Simulation summary

triclinic La47Ni15ZnC [P1], no spin / r2SCAN / ρ 6.53 g/cc / cohesive energy (E_coh) 4.27 eV atom⁻¹ / D(EF) 1.078 per eV per atom
hexagonal Tb6FeSb2 [P-62m] / r2SCAN / ρ 8.44 g/cc / D(EF) 0.75 per eV per atom
monoclinic K2NaSbO4 [P2/c] / r2SCAN / ρ 4.03 g/cc / signed distance to the hull of all other phases (positive above) 23 meV per atom / cohesive energy (E_coh) 3.83 eV atom⁻¹
orthorhombic Pt35SnS36 [Pmmm] / r2SCANh / ρ 9.97 g/cc / signed distance to the hull of all other phases (positive above) 32 meV per atom
orthorhombic ThTaN3 [Pnma] / PBEsol / ρ 9.51 g/cc / signed distance to the hull of all other phases (positive above) 16 meV per atom
Zr3Co4Si4 [Immm] / r2SCAN / ρ 6.50 g/cc / signed distance to the hull of all other phases (positive above) 85 meV per atom / cohesive energy (E_coh) 5.67 eV atom⁻¹ / D(EF) 0.51 per eV per atom
monoclinic La4In2Se7 [P21/m] / r2SCAN+rVV10 / ρ 5.40 g/cc / signed distance to the hull of all other phases (positive above) 135 meV per atom / cohesive energy (E_coh) 4.93 eV atom⁻¹
rhombohedral YSiTe3 [R-3] / r2SCAN+D4 / ρ 4.94 g/cc / signed distance to the hull of all other phases (positive above) 7 meV per atom
triclinic Ba8Sr7Ca8GdTaMo7O48 [P1] / r2SCAN / ρ 5.53 g/cc / signed distance to the hull of all other phases (positive above) 22 meV per atom / cohesive energy (E_coh) 5.90 eV atom⁻¹
Au2Ti4N3 [P-3m1] / r2SCAN / ρ 9.56 g/cc / signed distance to the hull of all other phases (positive above) 32 meV per atom / cohesive energy (E_coh) 5.85 eV atom⁻¹ / D(EF) 0.56 per eV per atom
trigonal MgAg6Al2 [P-3m1] / r2SCAN / ρ 7.83 g/cc / signed distance to the hull of all other phases (positive above) 81 meV per atom / cohesive energy (E_coh) 2.93 eV atom⁻¹ / D(EF) 0.31 per eV per atom
Gd3BiO6 [P-3m1] / r2SCAN / ρ 8.90 g/cc / signed distance to the hull of all other phases (positive above) 71 meV per atom / cohesive energy (E_coh) 6.20 eV atom⁻¹
tetragonal Nb3Cu2Tl2 [P4/mmm] / r2SCAN+U / ρ 10.00 g/cc / D(EF) 0.55 per eV per atom
triclinic Mn3Po(SeO3)8 [P-1] / HSE06 / ρ 4.13 g/cc / signed distance to the hull of all other phases (positive above) 17 meV per atom
ZnNiTcO4 [C2221] / r2SCAN+U / ρ 6.30 g/cc / signed distance to the hull of all other phases (positive above) -14 meV per atom
tetragonal NaCo8Al6Bi2 [P4/mmm] / r2SCAN / ρ 7.19 g/cc / cohesive energy (E_coh) 4.10 eV atom⁻¹ / D(EF) 0.285 per eV per atom
Ti2NbAu2B4 [C2/m] / r2SCAN / ρ 9.79 g/cc / cohesive energy (E_coh) 6.00 eV atom⁻¹ / D(EF) 0.43 per eV per atom
hexagonal Ca7H12Cl2 [P-6] / r2SCAN / ρ 2.20 g/cc / signed distance to the hull of all other phases (positive above) -6 meV per atom / cohesive energy (E_coh) 3.14 eV atom⁻¹
orthorhombic Cs5C6 [C2221] / r2SCAN+rVV10 / ρ 2.54 g/cc / signed distance to the hull of all other phases (positive above) 66 meV per atom / cohesive energy (E_coh) 4.55 eV atom⁻¹ / D(EF) 0.57 per eV per atom
Hf3SiO8 [P-43m] / r2SCAN / ρ 9.20 g/cc / signed distance to the hull of all other phases (positive above) 69 meV per atom / cohesive energy (E_coh) 7.43 eV atom⁻¹
orthorhombic ordered Ba0.5Sr0.5MgTaN3 [Pmmn] / PBEsol / ρ 6.97 g/cc / signed distance to the hull of all other phases (positive above) 34 meV per atom
orthorhombic ordered Ba0.5Sr0.5SiN2 [Cmc21] / r2SCAN+rVV10 / ρ 4.87 g/cc / signed distance to the hull of all other phases (positive above) 14 meV per atom / cohesive energy (E_coh) 5.56 eV atom⁻¹
tetragonal Cu2AlBTe4 [I-4] / r2SCAN / ρ 5.73 g/cc / signed distance to the hull of all other phases (positive above) 93 meV per atom / cohesive energy (E_coh) 3.47 eV atom⁻¹
orthorhombic Mo3TeS5 [Cmc21] / r2SCAN+rVV10 / ρ 5.45 g/cc / signed distance to the hull of all other phases (positive above) 13 meV per atom / cohesive energy (E_coh) 4.85 eV atom⁻¹
trigonal V2W [P-3m1] / r2SCAN / ρ 11.18 g/cc / signed distance to the hull of all other phases (positive above) -1 meV per atom / cohesive energy (E_coh) 5.82 eV atom⁻¹ / D(EF) 1.12 per eV per atom
Y7Cu16Sc8GaTe32 [Cm] / r2SCAN / ρ 5.82 g/cc / signed distance to the hull of all other phases (positive above) 47 meV per atom / cohesive energy (E_coh) 4.02 eV atom⁻¹
hexagonal Ti4C2S3 [P63/mmc] / r2SCAN / ρ 4.04 g/cc / signed distance to the hull of all other phases (positive above) 124 meV per atom / cohesive energy (E_coh) 6.04 eV atom⁻¹ / D(EF) 0.62 per eV per atom
orthorhombic Ca2ZrO4 [Pmc21] / r2SCAN / ρ 4.25 g/cc / signed distance to the hull of all other phases (positive above) 51 meV per atom / cohesive energy (E_coh) 6.47 eV atom⁻¹
monoclinic Zr5TiNi6BAs5 [P21/m] / r2SCAN / ρ 7.86 g/cc / cohesive energy (E_coh) 5.42 eV atom⁻¹ / D(EF) 0.521 per eV per atom
trigonal PtIn2Te2Se2 [P-3m1] / r2SCAN+rVV10 / ρ 6.98 g/cc / signed distance to the hull of all other phases (positive above) 24 meV per atom / cohesive energy (E_coh) 3.63 eV atom⁻¹
cubic LiRh3Au4In8 [Pm-3m] / r2SCAN / ρ 11.60 g/cc / signed distance to the hull of all other phases (positive above) 175 meV per atom / cohesive energy (E_coh) 3.42 eV atom⁻¹ / D(EF) 0.38 per eV per atom
rhombohedral Cs2PbW3O12 [R32] / r2SCAN / ρ 6.98 g/cc / signed distance to the hull of all other phases (positive above) -3 meV per atom / cohesive energy (E_coh) 5.62 eV atom⁻¹